Simulation summary

Cu₅Zn₄ [I4/mmm] / r²SCAN / free-carrier plasma frequency 9.28 eV / √⟨v_F²⟩ 12.5 ×10⁵ m/s / electrical resistivity times electron MFP 7.28 ×10⁻¹⁶ Ω m² / minimum unscreened plasma frequency 9.22 eV / maximum Drude plasma frequency 9.32 eV / ρ × λ (best axis) 7.28 ×10⁻¹⁶ Ω m²
Ca2TaPt4Ge3 [P-4m2] / r²SCAN / N(E_F) with SOC 0.62 per eV per atom